First-principles data

At the r2SCAN meta-GGA level, Gd4O5 [P-3m1] shows an average volume per atom of 16 Å3/atom.

At the r2SCAN meta-GGA level, cubic ordered Mg0.25Zn0.75CoNi2 [Pm-3m, cubic] shows an average volume per atom of 12 Å3/atom.